{"formula": "Ag2CdSiS3Te", "sg": "Cm", "case": "(010) surface, 7.9 Å film", "xc": "PBEsol", "conduction band minimum below the vacuum level [eV]": 4.2}
{"formula": "Ga3In2AsSb4", "sg": "R3m", "case": "(11-20) slab, 8.8 Å film", "xc": "r2SCAN", "conduction band minimum below the vacuum level [eV]": 3.9}
{"formula": "AlGa3PAs3", "sg": "P3m1", "case": "(11-20) slab, 4.0 Å film", "xc": "r²SCAN+D4", "conduction band minimum below the vacuum level [eV]": 3.7}
{"formula": "CdRbGeAs2", "sg": "P-1", "case": "(010) slab, 15.6 Å film", "xc": "r2SCAN", "conduction band minimum below the vacuum level [eV]": 2.6}
{"formula": "Mg2Zn3S4Se", "sg": "I-4m2", "case": "(100) surface, 5.8 Å film", "xc": "PBEsol+D3(BJ)", "conduction band minimum below the vacuum level [eV]": 3.1}
{"formula": "CdCs2AsH", "sg": "P21/m", "case": "(100) slab, 21.7 Å film", "xc": "PBEsol", "conduction band minimum below the vacuum level [eV]": 0.9}
{"formula": "MnSc2Mg2S6", "sg": "C2/m", "case": "(110) slab, 5.2 Å film", "xc": "PBEsol", "conduction band minimum below the vacuum level [eV]": 4.1}
{"formula": "In2STe2", "sg": "Imm2", "case": "(100) slab, 8.7 Å film", "xc": "HSE12", "conduction band minimum below the vacuum level [eV]": 3.7}
{"formula": "BiSb5SeTe8", "sg": "Cm", "case": "sheet, 2 layers", "xc": "PBEsol+D3(BJ)", "remark": "doubtful", "conduction band minimum below the vacuum level [eV]": 4.4}
{"formula": "Ga3As2Sb", "sg": "Cmc21", "case": "(110) slab, 12.1 Å film", "xc": "HSE06", "conduction band minimum below the vacuum level [eV]": 3.7}
{"formula": "In4Se3S", "case": "ultrathin sheet", "xc": "PBEsol", "remark": "doubtful", "conduction band minimum below the vacuum level [eV]": 4.4}
{"formula": "GaCl", "sg": "C2/m", "case": "sheet, 4 layers", "xc": "rVV10", "conduction band minimum below the vacuum level [eV]": 4.8}
{"formula": "LiRbBr2", "sg": "Immm", "case": "(100) slab, 6.4 Å film", "xc": "vdW-DF3-opt2", "conduction band minimum below the vacuum level [eV]": 2.5}
{"formula": "Ba2CdAsBi", "sg": "Cmc21", "case": "(100) slab, 7.1 Å film", "xc": "TASK", "conduction band minimum below the vacuum level [eV]": 2.1}
{"formula": "ZrGeO4", "sg": "P21/c", "case": "(010) surface, 9.3 Å film", "xc": "r²SCAN+rVV10", "conduction band minimum below the vacuum level [eV]": 4.4}
{"formula": "Y2CF2", "case": "thin (11-20)-oriented layer, about 7 Å thick (on the ordered crystal's own axes), with Lu for the outermost Y", "xc": "r2SCAN", "conduction band minimum below the vacuum level [eV]": 1.9}